DFT results

Formula & System & Functional & Remark & Result \\
\hline
OH-terminated amorphous HfO$_{2}$ (6.7 OH nm⁻²) & reaction O-[C3H9Si]* + Hf(OtBu)4 → O-Hf(OtBu)3* + [C3H9Si]OtBu (Hf(OtBu)4 = tetrakis(tert-butoxo)hafnium) at a full inhibitor layer of (dimethylamino)trimethylsilane (bound by SiMe3(NMe2) + H* → SiC3H9* + C2H7N; 2.5 per nm²), 1.19 nm² periodic slab model & HSE06-D3(BJ)//r2SCAN+rVV10 & not checked against measurements; crowded by its periodic images; one patch of a glass that a learned potential made & activation energy E$_{a}$ referenced to the adsorbed state 2.27 eV \\
otherwise Cl-covered Si(001)-2×1 with rebonded SB steps & reaction Cl* + H* → HCl(g) (recombinative desorption) at two neighbouring rebonded atoms at a step's foot (Si-Cl and Si-H), 4.73 nm² cell & rev-vdW-DF2//r2SCAN+rVV10 & r2SCAN+rVV10 missed its lab check on barriers; the saddle may be that of another motion & barrier height 2.67 eV; reverse activation barrier measured from the adsorbed final state 0.07 eV; max(E$_{j}$ − E$_{i}$) over all states i and later states j of the reaction path, including the desorbed state 3.08 eV \\
amorphous SiO2 with 4.1 F per nm² & etch step (*O)SiF3 + FNO(g) → *ONO + SiF4(g) (FNO breaking the last Si-O back bond; once the site has reacted with 1 HF), at the Si that starts bonded to F at 1.56, F at 1.57, F at 1.57 and O at 1.61 Å, whose 1.61 Å bond breaks, 1.45 nm² cell & HSE06-D3(BJ)//r2SCAN+rVV10 with a ωB97M-V cluster correction & r2SCAN+rVV10 missed its lab check on barriers; a lower path may exist; one patch of a glass that a learned potential made; one site of one small amorphous model; the surface is metastable, as it has a lower form & forward barrier from the adsorbed state 0.49 eV; relative TS energy (separated reactants = 0) 0.32 eV; E(TS) − E(adsorbed products) 0.56 eV \\
a-Si$_{3}$N$_{4}$ with an areal density of 4.3 per nm² for NH$_{2}$ and 4.3 per nm² for NH & reaction B2H6 → B2H6* (in which its B-H bond parts), 1.16 nm² periodic slab model & rev-vdW-DF2//r2SCAN+rVV10 & r2SCAN+rVV10 missed its lab check on barriers; its edge-sharing tetrahedra may be unusually reactive; one patch of a glass that a learned potential made; the slab has a lower form & activation energy E$_{a}$ referenced to the adsorbed state 0.10 eV; E$_{TS}$ − E(separated reactants) -0.28 eV \\
otherwise clean Si(001)-2×1, with one Ge atom in the nearest like top site that isn't bonded to the site & reaction SiH2* → SiH* + H* (decomposition of an adsorbed fragment; the group's H moves to a surface Si atom that is bonded to its site) bridging neighbouring atoms of two dimers in one row (Si and Si), 2.36 nm² cell & rev-vdW-DF2//r2SCAN+rVV10 & r2SCAN+rVV10 missed its lab check on barriers; the reference surface relaxed to a lower form & barrier height 0.75 eV; activation energy of the reverse reaction 0.75 eV \\